Calculated properties

α-cristobalite SiO2(101) with 4.9 single silanols per nm², etch step (*O)SiF3 + HF(g) + NH3(g) → *OH + NH3(g) + SiF4(g) (HF breaking the last Si-O back bond, with NH3 as the proton's relay), 1.63 nm² cell by HSE06-D3(BJ)//r2SCAN+rVV10 with a CCSD(T) cluster correction (remark: r2SCAN+rVV10 missed its lab check on barriers; a barrierless path may exist; a higher saddle may lie on the way; a lower path may exist; a proton is already shared or passed in the adsorbed state; the saddle covers only a later part of the step) → forward barrier from the adsorbed state 0.72 eV, overall activation energy (maximum energy rise from any state to any later state, desorption included) 1.73 eV
amorphous mixed oxide of indium, gallium and zinc in the atomic proportions 4:1:1, O atom (of a hydroxyl; neighbours Ga at 1.93 Å (which has 5 O), In at 2.25 Å (6 O); H at 0.971 Å; 0.97 Å from the defect) at interstitial H (charge +1; as a hydroxyl; nearest metals Ga at 2.3 Å, Ga at 2.6 Å, In at 2.7 Å, Zn at 3.2 Å and In at 3.2 Å) by r2SCAN ΔSCF (remark: a learned potential made the glass; without the cell's charged background, about 0.2 eV higher per unit of positive charge) → core-electron binding energy shift ΔCEBE of O 1s from the O mean in the defect-free film 1.49 eV
bare (0001)-oriented Ru, band of the in-plane vibration of H bonded to three Ru (mixed with the up-and-down vibration of H bonded to three Ru; the higher in wavenumber of 2 such; one mode per cell) at the reacting site after the step C5H5* → C5H4* + H* (earlier: Cp is adsorbed alone), 1.0 nm² surface cell by r2SCAN+rVV10 (remark: such values missed their lab check in r2SCAN+rVV10; the product may have lower forms) → harmonic frequency 823 cm^-1, harmonic freq. (deuterated, H → D) 582 cm^-1
amorphous mixed oxide of indium, gallium and zinc in the atomic proportions 1:1:2, O atom (bonded to 1 In, 1 Ga and 1 Zn; 2.93 Å from the defect) at an O vacancy with one H 2.4 Å away (charge -1; as H on metal; the missing O was bonded to 1 In, 1 Ga and 2 Zn; the metals nearest to the vacant site are Zn at 1.5 Å, Zn at 1.6 Å, In at 2.0 Å, Ga at 3.0 Å and Ga at 3.6 Å) by DFT-r2SCAN (remark: such values missed their lab check; a learned potential made the glass; it may ionize in a larger cell; metals trap two of the electrons, and in HSE06 such forms are almost never as stable as charge +1; includes a lasting rearrangement of the glass) → C_Q (e²qQ/h) of ¹⁷O 4.22 MHz, EFG asymmetry parameter η 0.23
amorphous HfO₂ bearing 6.7 OH groups per square nanometer, Hf atom (in C7H11HfN; bonded to N and 5 C, and to 3 O of the surface) of the adsorbed product of the step O-H* + O-Hf(C5H5)(NMe2)2* → (O)2Hf(C5H5)(NMe2)* + HNMe2 (earlier: HfCp(NMe2)3 binds at O-H and loses NMe2 as HNMe2), 0.84 nm⁻² coverage by HSE06 ΔSCF on r2SCAN+rVV10 geometries (remark: its lab check passed, but had no case like this; one small patch, and a learned potential made the glass; its calibration, in a metal, may not carry over; the product may have lower forms; less sure for a transition metal in a compound) → Hf 4f7/2 core-level binding energy (CLBE, from the surface's pre-adsorption vacuum level, aligned to one measured peak) 20.52 eV
β-Si₃N₄(0001) (NH₂: 6.0 nm⁻², NH: 6.0 nm⁻²), band of the C-C stretch of CH3 bonded to C (mixed with the C-C stretch of C bonded to three C and Ru; the lower in wavenumber of 2 such; one mode per cell) at the reacting site after the step Ru(dmbd)(CO)3 → Ru(dmbd)(CO)2* + CO (dmbd = 2,3-dimethylbutadiene), 1.5 nm² surface cell by r2SCAN+rVV10 (remark: not checked against measurements; the product may have lower forms) → infrared band strength per cell for out-of-plane polarisation 2.4 km/mol
α-Al₂O₃, complex formed by a Mg-for-Al substitution and an Y-for-Al substitution (Mg_{Al}–Y_{Al}), charge +1, spin 1, about C1 symmetry, nucleus: Al with 6 O at 1.80 to 2.13 Å, 2.13 Å from the atom with the most spin by DFT-HSE06 (remark: the isotropic part lacks core polarization) → isotropic hyperfine parameter a for ²⁷Al -12.3 MHz, ²⁷Al dipolar hyperfine coupling b (A∥ = a_iso + 2b) -0.24 MHz
Pt/Nb(110) (single adatom) by DFT-PBEsol (remark: the same calculation in r2SCAN+rVV10 missed its lab check on metal adatoms) → adatom adsorption energy E_ads (gas-phase atom as zero, negative if bound) -7.207 eV
otherwise unpassivated InAs(110) surface, reaction H2(g) + Cl* → H* + HCl(g) (exchange with a surface group; the molecule's H atom bonds to the surface group's Cl atom, and the rest of the molecule stays on the surface) at a surface In atom, neighbouring As capped by H, 1.57 nm² simulation cell by rev-vdW-DF2//r2SCAN+rVV10 (remark: not checked against measurements) → adsorption energy prior to reaction, negative for binding -0.09 eV, ΔE_rxn from the separated reactants to the separated products 1.24 eV, ΔE_rxn from the separated reactants to the adsorbed products, prior to desorption 1.00 eV, E_des (product) 0.24 eV
fluorinated w-ZnO(101̄0) (11.9 F/nm²), ligand transfer F* + PCl3 → Cl* + PFCl2, which hands Cl to a top Zn atom (originally bonded to 4 F and 1 O), 1.34 nm² supercell by ωB97M-V//r2SCAN+rVV10 (remark: r2SCAN+rVV10 missed its lab check on barriers; a higher saddle may lie on the way; the barrier may be largely the molecule's release from another site; the product has a lower form; the surface is metastable, as it has a lower form) → overall energy barrier, desorption included (largest energy rise from any state to any later state) 0.65 eV
zinc-blende CdTe (F-43m), Cl on Te's site next to a vacancy of Cd, charge -1, C3v symmetry, atom: the defect's Cl, with 3 Cd as neighbours by HSE06 at r2SCAN's lattice → ωE (stiffest axis, all other atoms clamped, 64-site cell, 1 k-point) 129 cm^-1
gas-phase dissociative ionization e⁻ + LaCl2(NHtBu) → LaCl(NHtBu) + Cl⁺ + 2 e⁻ by ωB97M-V//ωB97X-D3(BJ) (remark: not checked against measurements) → reaction threshold energy from thermochemistry at 0 K 18.42 eV